First-principles data

1. vacuum-separated HfO<sub>2</sub> (101) slab containing 6 cation planes and constructed from the tetragonal structure (space group P42/nmc), indexed on a 3.6 × 3.6 × 5.2 Å cell, bare, doped with 1 Al for Hf and 1 interstitial H per 45 Å² cell, dopants in the second cation layer: LDA on r2SCAN+rVV10 geometries (remark: the same calculation in r2SCAN+rVV10 missed its lab check; the doped film is only metastable; the doped film is only metastable with the dopants in the middle) solute segregation energy E<sub>segr</sub> from the film's mid-thickness (negative for favourable segregation) -0.342 eV per Al
2. vacuum-separated ZrO<sub>2</sub> (101) slab containing 6 cation planes and constructed from the tetragonal structure (space group P42/nmc), indices referred to a 3.6 × 3.6 × 5.2 Å cell, clean surfaces, 2 Al substituting for Zr and 1 O vacancy per 45 Å² surface cell, dopants in the second cation layer from the surface: one-shot HSE06 on r2SCAN+rVV10 orbitals and geometries (remark: the same calculation in r2SCAN+rVV10 missed its lab check; the doped film is only metastable with the dopants in the middle) solute segregation energy E<sub>segr</sub> from the film's mid-thickness (negative for favourable segregation) -0.567 eV per Al